formula & case & method & remark & surface stress along the cell's 5.06 Å edge (positive if tensile) [N/m] & surface stress perpendicular to the cell's 5.06 Å edge (positive if tensile) [N/m] & magnitude of the shear surface stress along the cell's 5.06 Å edge [N/m] \\
\hline
slab model of the orthorhombic Pca21 Hf0.5Zr0.5O2 (110) surface (free-standing, 8 cation layers) & polar axis c, Hf and Zr in alternate planes, with 1 HF taken up on each face per 37 Å² cell & r2SCAN+rVV10 & not checked against measurements & -1.77 & 0.71 & 0.01 \\
slab model of the orthorhombic Pca21 ZrO2 (101) surface (free-standing, 12 cation layers) & polar axis c, with 1 × (F⁻ added on the positive face and O replaced by F on the negative face) per 37 Å² cell & r2SCAN+rVV10 & not checked against measurements & 0.40 & 4.95 & 0.56 \\